Simulation summary

Calculations on a single F adatom on bare θ-TaN(0001), ending in Ta with r2SCAN+rVV10 (remark: this method missed its lab check on barriers; the slab's magnetism may be an artefact) yield a hopping diffusion barrier in the easiest direction of 0.606 eV.